Compound, Symmetry, Functional, Remark, Excess enthalpy over a mechanical mixture of F4̄3m AgNi₄Sn and F4̄3m AgPd₄Sn [meV per atom]
AgNi2Pd2Sn, Imm2, PBEsol, doubtful: the cell and its end members may not have kept one structure, -11.48
AgNiPd3Sn, R3m, PET-OMat-S (machine-learned potential), doubtful: the cell and its end members may not have kept one structure, -19.72